{"compound": "rhombohedral Se2 Tl1 Y1", "space_group": "R-3m", "method": "r2SCAN+rVV10", "electron DOS mass mde [m_0]": 3.5, "Nc at 300 K [cm^-3]": 1.6e+20, "E_CB2 − E_CB1 [eV]": 0.00, "effective mass (holes) [m_0]": 0.29, "effective hole mass for density of states calculations [m_0]": 0.31, "Nv at 300 K [cm^-3]": 4.3e+18}
{"compound": "rhombohedral Sb1 Se3 Si1", "space_group": "R-3", "method": "r2SCAN+rVV10", "electron DOS mass mde [m_0]": 0.20, "Nc at 300 K [cm^-3]": 2.3e+18, "E_CB2 − E_CB1 [eV]": 0.94, "effective mass (holes) [m_0]": 0.61, "effective hole mass for density of states calculations [m_0]": 1.0, "Nv at 300 K [cm^-3]": 2.7e+19}
{"compound": "triclinic C12H22N4", "space_group": "P-1", "method": "r2SCAN+rVV10", "electron DOS mass mde [m_0]": 4.2, "Nc at 300 K [cm^-3]": 2.1e+20, "E_CB2 − E_CB1 [eV]": 0.80, "effective mass (holes) [m_0]": 3.4, "effective hole mass for density of states calculations [m_0]": 5.6, "Nv at 300 K [cm^-3]": 3.3e+20}
{"compound": "monoclinic Cu1 La1 Te2", "space_group": "P2/m", "method": "r2SCAN+rVV10", "electron DOS mass mde [m_0]": 0.37, "Nc at 300 K [cm^-3]": 5.7e+18, "E_CB2 − E_CB1 [eV]": 0.50, "effective mass (holes) [m_0]": 0.63, "effective hole mass for density of states calculations [m_0]": 1.1, "Nv at 300 K [cm^-3]": 2.7e+19}
{"compound": "monoclinic Ag2 Np1 Sc2 Se6", "space_group": "C2/m", "method": "r2SCAN+rVV10", "electron DOS mass mde [m_0]": 7.3, "Nc at 300 K [cm^-3]": 5e+20, "energy of the next same-spin conduction band above the lowest conduction band [eV]": 0.00, "effective mass (holes) [m_0]": 0.80, "effective hole mass for density of states calculations [m_0]": 1.3, "Nv at 300 K [cm^-3]": 3.8e+19}
{"compound": "triclinic C34H26", "space_group": "P-1", "method": "r2SCAN+rVV10", "electron DOS mass mde [m_0]": 4.6, "Nc at 300 K [cm^-3]": 2.5e+20, "E_CB2 − E_CB1 [eV]": 0.81, "effective mass (holes) [m_0]": 1.1, "effective hole mass for density of states calculations [m_0]": 2.4, "Nv at 300 K [cm^-3]": 9.3e+19}
{"compound": "Cu6NbVSe8", "space_group": "P-42m", "method": "r²SCAN", "electron DOS mass mde [m_0]": 2.2, "Nc at 300 K [cm^-3]": 8.4e+19, "E_CB2 − E_CB1 [eV]": 0.07, "effective mass (holes) [m_0]": 0.80, "effective hole mass for density of states calculations [m_0]": 1.3, "Nv at 300 K [cm^-3]": 3.9e+19}
{"compound": "tetragonal Br7 Cs3 Sn2", "space_group": "I4/mmm", "method": "r2SCAN+rVV10", "electron DOS mass mde [m_0]": 0.79, "Nc at 300 K [cm^-3]": 1.7e+19, "E_CB2 − E_CB1 [eV]": 0.00, "effective mass (holes) [m_0]": 0.15, "effective hole mass for density of states calculations [m_0]": 0.43, "Nv at 300 K [cm^-3]": 7e+18}
{"compound": "monoclinic Ca2 Ga1 Nb1 O6", "space_group": "C2/m", "method": "r²SCAN", "electron DOS mass mde [m_0]": 1.5, "Nc at 300 K [cm^-3]": 4.6e+19, "E_CB2 − E_CB1 [eV]": 0.08, "effective mass (holes) [m_0]": 1.9, "effective hole mass for density of states calculations [m_0]": 3.2, "Nv at 300 K [cm^-3]": 1.4e+20}
{"compound": "Sr3ZrSi2O9", "space_group": "P21/c", "method": "r²SCAN", "electron DOS mass mde [m_0]": 1.4, "Nc at 300 K [cm^-3]": 4.3e+19, "E_CB2 − E_CB1 [eV]": 0.07, "effective mass (holes) [m_0]": 6.3, "effective hole mass for density of states calculations [m_0]": 6.7, "Nv at 300 K [cm^-3]": 4.3e+20}
{"compound": "trigonal Cr1 Cu2 O4 Sc1", "space_group": "P-3m1", "method": "r2SCAN+U", "electron DOS mass mde [m_0]": 2.3, "Nc at 300 K [cm^-3]": 8.5e+19, "energy of the next same-spin conduction band above the lowest conduction band [eV]": 0.84, "exchange splitting between the conduction band minima of the two spin channels [eV]": 0.53, "effective mass (holes) [m_0]": 3.2, "effective hole mass for density of states calculations [m_0]": 12}
{"compound": "trigonal Pb1 S6 Ta1 U1", "space_group": "P-31c", "method": "r2SCAN+rVV10", "electron DOS mass mde [m_0]": 8.6, "Nc at 300 K [cm^-3]": 6.4e+20, "energy of the next same-spin conduction band above the lowest conduction band [eV]": 0.00, "effective mass (holes) [m_0]": 0.46, "effective hole mass for density of states calculations [m_0]": 0.45, "Nv at 300 K [cm^-3]": 7.7e+18}
{"compound": "orthorhombic As1 Dy1 Te1", "space_group": "Pnma", "method": "r²SCAN", "electron DOS mass mde [m_0]": 0.32, "Nc at 300 K [cm^-3]": 4.5e+18, "E_CB2 − E_CB1 [eV]": 0.00, "effective mass (holes) [m_0]": 0.36, "effective hole mass for density of states calculations [m_0]": 1.3, "Nv at 300 K [cm^-3]": 3.6e+19}
{"compound": "HgSnBrCl", "space_group": "Pm", "method": "r2SCAN+rVV10", "electron DOS mass mde [m_0]": 0.72, "Nc at 300 K [cm^-3]": 1.5e+19, "E_CB2 − E_CB1 [eV]": 1.14, "effective mass (holes) [m_0]": 0.84, "effective hole mass for density of states calculations [m_0]": 1.6, "Nv at 300 K [cm^-3]": 5e+19}
{"compound": "monoclinic F5 Rb1 U1", "space_group": "P21/c", "method": "r2SCAN+U", "electron DOS mass mde [m_0]": 17, "Nc at 300 K [cm^-3]": 1.8e+21, "energy of the next same-spin conduction band above the lowest conduction band [eV]": 0.00, "exchange splitting between the conduction band minima of the two spin channels [eV]": 0.93, "effective mass (holes) [m_0]": 27, "effective hole mass for density of states calculations [m_0]": 13}
{"compound": "triclinic C16H12N2NiO8S4", "space_group": "P-1", "method": "r2SCAN+rVV10", "electron DOS mass mde [m_0]": 9.1, "Nc at 300 K [cm^-3]": 6.9e+20, "E_CB2 − E_CB1 [eV]": 0.09, "effective mass (holes) [m_0]": 30, "effective hole mass for density of states calculations [m_0]": 15, "Nv at 300 K [cm^-3]": 1.5e+21}
{"compound": "C8H20Cl4MoO2", "space_group": "P21/c", "method": "r2SCAN+rVV10", "electron DOS mass mde [m_0]": 6.2, "Nc at 300 K [cm^-3]": 3.9e+20, "energy of the next same-spin conduction band above the lowest conduction band [eV]": 0.00, "exchange splitting between the conduction band minima of the two spin channels [eV]": 0.88, "effective hole mass for density of states calculations [m_0]": 15, "Nv at 300 K [cm^-3]": 1.4e+21}
{"compound": "hexagonal B3 F12 Nd1", "space_group": "P63/m", "method": "r²SCAN", "electron DOS mass mde [m_0]": 6.3, "Nc at 300 K [cm^-3]": 3.9e+20, "E_CB2 − E_CB1 [eV]": 0.00, "E(VB) − E(VB−1) [eV]": 0.00}
{"compound": "orthorhombic Li1 Ni1 O4 Pt1", "space_group": "Imma", "method": "r2SCAN+U", "electron DOS mass mde [m_0]": 3.1, "Nc at 300 K [cm^-3]": 1.4e+20, "energy of the next same-spin conduction band above the lowest conduction band [eV]": 0.00, "effective mass (holes) [m_0]": 1.9, "effective hole mass for density of states calculations [m_0]": 2.0, "Nv at 300 K [cm^-3]": 7.1e+19}
{"compound": "orthorhombic O3 Pr1 Sc1", "space_group": "Pnma", "method": "r²SCAN", "electron DOS mass mde [m_0]": 3.1, "Nc at 300 K [cm^-3]": 1.4e+20, "E_CB2 − E_CB1 [eV]": 0.00, "effective mass (holes) [m_0]": 2.4, "effective hole mass for density of states calculations [m_0]": 6.1, "Nv at 300 K [cm^-3]": 3.8e+20}
{"compound": "monoclinic K3 La1 Te6 Y2", "space_group": "C2/m", "method": "r2SCAN+rVV10", "electron DOS mass mde [m_0]": 1.4, "Nc at 300 K [cm^-3]": 4.2e+19, "E_CB2 − E_CB1 [eV]": 0.19, "effective mass (holes) [m_0]": 0.62, "effective hole mass for density of states calculations [m_0]": 1.1, "Nv at 300 K [cm^-3]": 3e+19}
{"compound": "triclinic Bi2 Mn1 O6 Tl1", "space_group": "P1", "method": "r2SCAN+U", "electron DOS mass mde [m_0]": 2.6, "Nc at 300 K [cm^-3]": 1.1e+20, "energy of the next same-spin conduction band above the lowest conduction band [eV]": 1.06, "effective mass (holes) [m_0]": 6.2, "effective hole mass for density of states calculations [m_0]": 7.9, "Nv at 300 K [cm^-3]": 5.6e+20}
{"compound": "monoclinic Br2 I4 Rb2 V1", "space_group": "C2/m", "method": "r2SCAN+U+rVV10", "electron DOS mass mde [m_0]": 6.0, "Nc at 300 K [cm^-3]": 3.7e+20, "energy of the next same-spin conduction band above the lowest conduction band [eV]": 0.00, "exchange splitting between the conduction band minima of the two spin channels [eV]": 1.13, "effective mass (holes) [m_0]": 1.1, "effective hole mass for density of states calculations [m_0]": 1.8}
{"compound": "monoclinic C16H12B2Mn2O6", "space_group": "P21/c", "method": "r2SCAN+rVV10", "electron DOS mass mde [m_0]": 12, "Nc at 300 K [cm^-3]": 1e+21, "E_CB2 − E_CB1 [eV]": 0.00, "effective hole mass for density of states calculations [m_0]": 28, "Nv at 300 K [cm^-3]": 3.7e+21, "E(VB) − E(VB−1) [eV]": 0.00}
{"compound": "Cr4OF11", "space_group": "P1", "method": "r2SCAN+U", "electron DOS mass mde [m_0]": 5.8, "Nc at 300 K [cm^-3]": 3.5e+20, "energy of the next same-spin conduction band above the lowest conduction band [eV]": 1.38, "exchange splitting between the conduction band minima of the two spin channels [eV]": 2.23, "effective mass (holes) [m_0]": 12, "effective hole mass for density of states calculations [m_0]": 13}
{"compound": "orthorhombic Ca1 Mg14 O16 Ti1", "space_group": "Pmmm", "method": "r2SCAN+U", "electron DOS mass mde [m_0]": 0.37, "Nc at 300 K [cm^-3]": 5.5e+18, "energy of the next same-spin conduction band above the lowest conduction band [eV]": 0.55, "effective hole mass for density of states calculations [m_0]": 21, "Nv at 300 K [cm^-3]": 2.4e+21, "spacing between the uppermost valence band and the next one of like spin [eV]": 0.10}
{"compound": "triclinic Ag1 F6 Mg1", "space_group": "P-1", "method": "r²SCAN", "electron DOS mass mde [m_0]": 14, "Nc at 300 K [cm^-3]": 1.3e+21, "energy of the next same-spin conduction band above the lowest conduction band [eV]": 0.30, "effective mass (holes) [m_0]": 29, "effective hole mass for density of states calculations [m_0]": 18, "Nv at 300 K [cm^-3]": 1.9e+21}
{"compound": "SrAsS3", "space_group": "P21/c", "method": "r2SCAN+rVV10", "electron DOS mass mde [m_0]": 2.6, "Nc at 300 K [cm^-3]": 1.1e+20, "E_CB2 − E_CB1 [eV]": 0.13, "effective mass (holes) [m_0]": 2.4, "effective hole mass for density of states calculations [m_0]": 5.2, "Nv at 300 K [cm^-3]": 3e+20}
{"compound": "monoclinic C14H14AgClN4O6", "space_group": "C2/c", "method": "r2SCAN+rVV10", "electron DOS mass mde [m_0]": 3.1, "Nc at 300 K [cm^-3]": 1.4e+20, "E_CB2 − E_CB1 [eV]": 0.00, "effective mass (holes) [m_0]": 40, "effective hole mass for density of states calculations [m_0]": 16, "Nv at 300 K [cm^-3]": 1.6e+21}
{"compound": "rhombohedral ordered Mg0.5Cd0.5S", "space_group": "R3m", "method": "r²SCAN", "electron DOS mass mde [m_0]": 0.22, "Nc at 300 K [cm^-3]": 2.6e+18, "E_CB2 − E_CB1 [eV]": 2.05, "effective mass (holes) [m_0]": 0.98, "effective hole mass for density of states calculations [m_0]": 2.4, "Nv at 300 K [cm^-3]": 9.1e+19}
{"compound": "Ca2(PO4)Cl", "space_group": "Pbcm", "method": "r²SCAN", "electron DOS mass mde [m_0]": 0.56, "Nc at 300 K [cm^-3]": 1.1e+19, "E_CB2 − E_CB1 [eV]": 0.52, "effective mass (holes) [m_0]": 2.2, "effective hole mass for density of states calculations [m_0]": 3.9, "Nv at 300 K [cm^-3]": 1.9e+20}
{"compound": "rhombohedral Ag1 Br1 Cd1 Te1", "space_group": "R3m", "method": "r2SCAN+rVV10", "electron DOS mass mde [m_0]": 0.15, "Nc at 300 K [cm^-3]": 1.5e+18, "E_CB2 − E_CB1 [eV]": 1.35, "effective mass (holes) [m_0]": 0.59, "effective hole mass for density of states calculations [m_0]": 1.3, "Nv at 300 K [cm^-3]": 3.8e+19}